PBEsol (partly with r2SCAN force constants) + T-matrix and Boltzmann transport predicts that interstitial Li in wurtzite AlN in P63mc (charge +1, no free-carrier scattering, 1e20 defects/cm³, 300 K, relaxation-time approximation) (remark: the same calculation in r2SCAN missed its lab check on dopants that give free carriers; the defect's scattering is probably a little low) has a vibrational frequency below which modes carry 50% of the phonon heat flux of 4.0 THz and a phonon mean free path Λ corresponding to a normalized cumulative thermal conductivity of 50% of 450 nm.

HSE06 (partly with r2SCAN force constants) + T-matrix and Boltzmann transport predicts that substitutional Pt on the C site in 3C-SiC in F4̄3m, #216 (q = +1, 1 unpaired spin, defect density 1e20 cm⁻³, RTA at 300 K without phonon-carrier scattering) (remark: the same calculation in r2SCAN missed its lab check on dopants that give free carriers; the defect's scattering is probably a little low; leaves out scattering by the defect's spin or reorientation; from a small supercell, whose images affect the defect strongly) has a vibrational frequency below which modes carry 50% of the phonon heat flux of 6.0 THz and a phonon mean free path Λ corresponding to a normalized cumulative thermal conductivity of 50% of 110 nm.

PBEsol (partly with r2SCAN force constants) + T-matrix and Boltzmann transport predicts that substitutional F on the O site in bromellite (BeO) (charge state +1, free-carrier scattering neglected, defect concentration 1 × 10²⁰ cm⁻³, T = 300 K, RTA) (remark: the same calculation in r2SCAN missed its lab check on dopants that give free carriers; the defect's scattering is probably a little low) has a vibrational frequency below which modes carry 50% of the phonon heat flux of 8.4 THz and a phonon mean free path Λ corresponding to a normalized cumulative thermal conductivity of 50% of 65 nm.

HSE06 (partly with r2SCAN force constants) + T-matrix and Boltzmann transport gives substitutional Se on the O site in bixbyite In₂O₃ (charge state 0, defect concentration 1×10²⁰ cm⁻³, T = 300 K, within the RTA) (remark: the same calculation in r2SCAN missed its lab check) a vibrational frequency below which modes carry 50% of the phonon heat flux of 1.2 THz and a phonon mean free path Λ corresponding to a normalized cumulative thermal conductivity of 50% of 170 nm.

PBEsol (partly with r2SCAN force constants) + T-matrix and Boltzmann transport gives substitutional Re on the Ge site in zinc-blende GeSi in F4̄3m, #216 (ordered structure, -1 charge state, defect concentration 1×10²⁰ cm⁻³, 300 K, RTA, electron-phonon scattering neglected) (remark: the same calculation in r2SCAN missed its lab check on dopants that give free carriers; the real, disordered material conducts heat much less well) a vibrational frequency below which modes carry 50% of the phonon heat flux of 1.3 THz and a phonon mean free path Λ corresponding to a normalized cumulative thermal conductivity of 50% of 570 nm.

HSE06 (partly with r2SCAN force constants) + T-matrix and Boltzmann transport predicts that O in an interstitial position in zinc-blende BN (q = +1, 1 unpaired spin, defect density 1e20 cm⁻³, RTA at 300 K without phonon-carrier scattering) (remark: the same calculation in r2SCAN missed its lab check on dopants that give free carriers; the defect's scattering is probably a little low; leaves out scattering by the defect's spin or reorientation; from a small supercell, whose images affect the defect strongly) has a vibrational frequency below which modes carry 50% of the phonon heat flux of 6.6 THz and a phonon mean free path Λ corresponding to a normalized cumulative thermal conductivity of 50% of 560 nm.

PBEsol (partly with r2SCAN force constants) + T-matrix and Boltzmann transport predicts that substitutional Er on the Ga site in GaAs (charge state 0, defect concentration 1×10²⁰ cm⁻³, T = 300 K, within the RTA) (remark: the same calculation in r2SCAN missed its lab check; from a small supercell, whose images affect the defect strongly) has a vibrational frequency below which modes carry 50% of the phonon heat flux of 2.0 THz and a phonon mean free path Λ corresponding to a normalized cumulative thermal conductivity of 50% of 81 nm.

HSE06 (partly with r2SCAN force constants) + T-matrix and Boltzmann transport gives substitutional In on the Ga site in GaN (charge state 0, defect concentration 1×10²⁰ cm⁻³, T = 300 K, within the RTA) (remark: the same calculation in r2SCAN missed its lab check) a vibrational frequency below which modes carry 50% of the phonon heat flux of 2.3 THz and a phonon mean free path Λ corresponding to a normalized cumulative thermal conductivity of 50% of 640 nm.

HSE06 (partly with r2SCAN force constants) + T-matrix and Boltzmann transport gives substitutional Se on the As site in cubic BAs (charge state +1, free-carrier scattering neglected, defect concentration 1 × 10²⁰ cm⁻³, T = 300 K, RTA) (remark: the same calculation in r2SCAN missed its lab check on dopants that give free carriers) a vibrational frequency below which modes carry 50% of the phonon heat flux of 5.3 THz and a phonon mean free path Λ corresponding to a normalized cumulative thermal conductivity of 50% of 610 nm.

PBEsol (partly with r2SCAN force constants) + T-matrix and Boltzmann transport gives substitutional Sb on the P site in cubic AlP (charge state 0, defect concentration 1×10²⁰ cm⁻³, T = 300 K, within the RTA) (remark: the same calculation in r2SCAN missed its lab check) a vibrational frequency below which modes carry 50% of the phonon heat flux of 3.3 THz and a phonon mean free path Λ corresponding to a normalized cumulative thermal conductivity of 50% of 87 nm.

PBEsol (partly with r2SCAN force constants) + T-matrix and Boltzmann transport gives P on Si's site in beta-Si3N4 in P63/m (charge +1, no free-carrier scattering, 1e20 defects/cm³, 300 K, relaxation-time approximation) (remark: the same calculation in r2SCAN missed its lab check on dopants that give free carriers; the defect's scattering is probably a little low; this method makes the pure crystal's conductivity far too high) a vibrational frequency below which modes carry 50% of the phonon heat flux of 4.7 THz and a phonon mean free path Λ corresponding to a normalized cumulative thermal conductivity of 50% of 220 nm.

r2SCAN + T-matrix and Boltzmann transport predicts that Ru on Al's site in zinc-blende AlAs in F-43m (charge +1, no free-carrier scattering, 1e20 defects/cm³, 300 K, relaxation-time approximation) (remark: this method missed its lab check on dopants that give free carriers; the defect's scattering is probably a little low) has a vibrational frequency below which modes carry 50% of the phonon heat flux of 1.8 THz and a phonon mean free path Λ corresponding to a normalized cumulative thermal conductivity of 50% of 250 nm.

PBEsol (partly with r2SCAN force constants) + T-matrix and Boltzmann transport predicts that substitutional Fe on the Ga site in beta-Ga₂O₃ (octahedral Ga site, neutral, 5 unpaired electrons, 1e20 defects/cm³, 300 K, relaxation-time approximation) (remark: the same calculation in r2SCAN missed its lab check; leaves out scattering by the defect's spin or reorientation; the change in the bonds probably reaches beyond the atoms calculated) has a vibrational frequency below which modes carry 50% of the phonon heat flux of 2.2 THz and a phonon mean free path Λ corresponding to a normalized cumulative thermal conductivity of 50% of 67 nm.

HSE06 (partly with r2SCAN force constants) + T-matrix and Boltzmann transport gives substitutional H on the P site in InP (1E20 defects/cm3 of charge +2, H relaxes away from the ideal site, no phonon scattering by carriers, single-mode RTA, 300 K) (remark: the same calculation in r2SCAN missed its lab check on dopants that give free carriers; the defect's scattering is probably a little low) a vibrational frequency below which modes carry 50% of the phonon heat flux of 0.74 THz and a phonon mean free path Λ corresponding to a normalized cumulative thermal conductivity of 50% of 760 nm.

HSE06 (partly with r2SCAN force constants) + T-matrix and Boltzmann transport gives interstitial Zn in zinc-blende GaP in F-43m (charge +2, no free-carrier scattering, 1e20 defects/cm³, 300 K, relaxation-time approximation) (remark: the same calculation in r2SCAN missed its lab check on dopants that give free carriers; the defect's scattering is probably a little low) a vibrational frequency below which modes carry 50% of the phonon heat flux of 1.4 THz and a phonon mean free path Λ corresponding to a normalized cumulative thermal conductivity of 50% of 680 nm.

HSE06 (partly with r2SCAN force constants) + T-matrix and Boltzmann transport gives B in an interstitial position in Si (charge state +1, free-carrier scattering neglected, defect concentration 1 × 10²⁰ cm⁻³, T = 300 K, RTA) (remark: the same calculation in r2SCAN missed its lab check on dopants that give free carriers; from a small supercell, whose images affect the defect strongly) a vibrational frequency below which modes carry 50% of the phonon heat flux of 1.8 THz and a phonon mean free path Λ corresponding to a normalized cumulative thermal conductivity of 50% of 1500 nm.

HSE06 (partly with r2SCAN force constants) + T-matrix and Boltzmann transport gives the O vacancy in rhombohedral GaInZnO₄ in R3m, #160 (ordered configuration, Ga1In3-coordinated O site, defect charge +2, 1×10²⁰ defects per cm³, scattering by free carriers not included, in the relaxation time approximation at 300 K) (remark: the same calculation in r2SCAN missed its lab check on dopants that give free carriers; the defect's scattering is probably a little low; the real, disordered material conducts heat much less well; a lower structure may have been missed; this charge state may not be the stable one) a vibrational frequency below which modes carry 50% of the phonon heat flux of 1.5 THz and a phonon mean free path Λ corresponding to a normalized cumulative thermal conductivity of 50% of 230 nm.

r2SCAN + T-matrix and Boltzmann transport predicts that substitutional Si on the O site in corundum (Al₂O₃) (1E20 defects/cm3 of charge +4, Si shifted off its lattice site (interstitial-like, adjacent vacancy), no phonon scattering by carriers, single-mode RTA, 300 K) (remark: this method missed its lab check on dopants that give free carriers; the defect's scattering is probably a little low) has a vibrational frequency below which modes carry 50% of the phonon heat flux of 3.6 THz and a phonon mean free path Λ corresponding to a normalized cumulative thermal conductivity of 50% of 53 nm.

HSE06 (partly with r2SCAN force constants) + T-matrix and Boltzmann transport gives the Zr vacancy in m-ZrO₂ (charge state -4, free-carrier scattering neglected, defect concentration 1 × 10²⁰ cm⁻³, T = 300 K, RTA) (remark: the same calculation in r2SCAN missed its lab check on dopants that give free carriers; the defect's scattering is probably a little low; the change in the bonds probably reaches beyond the atoms calculated; the host's anharmonic force constants fit less well than usual; a lower structure may have been missed; this charge state may not be the stable one) a vibrational frequency below which modes carry 50% of the phonon heat flux of 2.8 THz and a phonon mean free path Λ corresponding to a normalized cumulative thermal conductivity of 50% of 12 nm.

PBEsol (partly with r2SCAN force constants) + T-matrix and Boltzmann transport predicts that Sn on C's site in C in Fd-3m (neutral, 1e20 defects/cm³, 300 K, relaxation-time approximation) (remark: the same calculation in r2SCAN missed its lab check; from a small supercell, whose images affect the defect strongly) has a vibrational frequency below which modes carry 50% of the phonon heat flux of 13 THz and a phonon mean free path Λ corresponding to a normalized cumulative thermal conductivity of 50% of 120 nm.

PBEsol (partly with r2SCAN force constants) + T-matrix and Boltzmann transport gives O on N's site in wurtzite InN in P63mc (charge +1, no free-carrier scattering, 1e20 defects/cm³, 300 K, relaxation-time approximation) (remark: the same calculation in r2SCAN missed its lab check on dopants that give free carriers; the defect's scattering is probably a little low; the host's gap nearly or wholly closes in this functional) a vibrational frequency below which modes carry 50% of the phonon heat flux of 2.2 THz and a phonon mean free path Λ corresponding to a normalized cumulative thermal conductivity of 50% of 240 nm.

r2SCAN + T-matrix and Boltzmann transport predicts that substitutional Ti on the In site in InAs (charge state +1, free-carrier scattering neglected, defect concentration 1 × 10²⁰ cm⁻³, T = 300 K, RTA) (remark: this method missed its lab check on dopants that give free carriers; the defect's scattering is probably a little low; the host's gap nearly or wholly closes in this functional) has a vibrational frequency below which modes carry 50% of the phonon heat flux of 0.97 THz and a phonon mean free path Λ corresponding to a normalized cumulative thermal conductivity of 50% of 320 nm.

r2SCAN + T-matrix and Boltzmann transport predicts that a substitutional Ta atom in Ge (300 K, defect conc. 1E20/cm3, q = -1, 2 unpaired e⁻, relaxation-time approx., excl. free-carrier scattering) (remark: this method missed its lab check on dopants that give free carriers; leaves out scattering by the defect's spin or reorientation) has a vibrational frequency below which modes carry 50% of the phonon heat flux of 1.1 THz and a phonon mean free path Λ corresponding to a normalized cumulative thermal conductivity of 50% of 540 nm.

PBEsol (partly with r2SCAN force constants) + T-matrix and Boltzmann transport predicts that Hf on Mg's site in MgO in Fm-3m (charge +2, no free-carrier scattering, 1e20 defects/cm³, 300 K, relaxation-time approximation) (remark: the same calculation in r2SCAN missed its lab check on dopants that give free carriers; the defect's scattering is probably a little low) has a vibrational frequency below which modes carry 50% of the phonon heat flux of 6.7 THz and a phonon mean free path Λ corresponding to a normalized cumulative thermal conductivity of 50% of 20 nm.